Simulation summary

Compound  System  Theory  Remark  E_TS relative to the separated reactants [eV]  Barrier height measured from the adsorbed state [eV]
wurtzite CoO(0001) with 5.7 bridging OH per nm² (a model of cobalt's native oxide)  reaction O-[C4H12NSi]* + Hf(NMe2)4 → O-Hf(NMe2)3* + [C4H12NSi]NMe2 (Hf(NMe2)4 = tetrakis(dimethylamido)hafnium) at a full inhibitor layer of bis(dimethylamino)dimethylsilane (bound by SiMe2(NMe2)2 + H* → SiC4H12N* + C2H7N; 2.8 per nm²), 1.40 nm² cell  r2SCAN+rVV10  not checked against measurements; from a constrained structure, not a true saddle; other bonds change too  3.87  4.53